{"formula": "the reaction CCH2CHC* + O* → CCHCHC* + OH* on Ru(0001)", "xc": "optB88-vdW//rev-vdW-DF2", "remark": "not checked against measurements", "reaction energy with each species adsorbed separately [eV]": 0.37}
{"formula": "reaction MoCp(CO)2(NO)* + O* → Mo(cyclo[CCHCHCHCH])(CO)2(NO)* + OH* on Mo(321)", "xc": "RPBE//rev-vdW-DF2", "remark": "this method puts whole depositions too far uphill", "reaction energy with each species adsorbed separately [eV]": 0.27}
{"formula": "amorphous SiO2 with 4.1 OH per nm²", "case": "reaction [C2H3O2]* + Ti(NMe2)4 → NMe2* + [C2H3O2]Ti(NMe2)3 (Ti(NMe2)4 = tetrakis(dimethylamido)titanium) at a full inhibitor layer of acetic acid (bound by AcOH + OH* → C2H3O2* + H2O; 3.4 per nm²), less one molecule per cell,, 1.45 nm² cell", "xc": "rev-vdW-DF2//r2SCAN+rVV10", "remark": "not checked against measurements; one patch of a glass that a learned potential made; the slab has a lower form", "reaction energy before product desorption, relative to the separated reactants [eV]": -1.19}
{"formula": "the reaction RhCl* → Rh* + Cl* on Rh(211)", "xc": "rev-vdW-DF2", "remark": "this method puts whole depositions too far uphill", "reaction energy with each species adsorbed separately [eV]": -0.03}
{"formula": "otherwise H-passivated Si(001)-2×1 surface", "case": "reaction Br* + H* → HBr(g) (recombinative desorption) at the two atoms of one dimer (Si-Br and Si-H), 2.36 nm² cell", "xc": "HSE06-D3(BJ)//r2SCAN+rVV10 with a ωB97M-V cluster correction", "remark": "not checked against measurements", "energy of reaction to the separated products [eV]": 3.21, "E_rxn, adsorbed final state, no desorption [eV]": 3.04, "desorption energy E_des (gaseous product) [eV]": 0.18}